First-principles data

## ScS (Fm-3m, cubic), on the lattice of LaS
DFT (PBEsol) results
density of states within about 0.2 eV of the Fermi level: 0.911 states/eV per atom
mean Fermi velocity: 4.609 10⁵ m/s

## β-TaRu
PW91 results
density of states within about 0.2 eV of the Fermi level: 1.486 states/eV per atom